First-principles data

## tetragonal Ta-Cr-Ir compound TaCrIr₂ [I4/mmm]
r2SCAN results
atomic volume: 14.9 Å^3/atom